Simulation summary

With r2SCAN on HSE06 geometries, we obtain for substitutional platinum (Pt_Si) in silicon (Si) (charge +1, spin 1/2, about C3v symmetry, nucleus: Si with 4 Si at 2.35 to 2.37 Å, 6.04 Å from the atom with the most spin, mean of 3 alike) (remark: the isotropic part lacks core polarization) an isotropic ²⁹Si hyperfine parameter A_iso of -26.7 MHz and an anisotropic part b of the silicon-29 hyperfine interaction (where A∥ = a + 2b) of -5.13 MHz.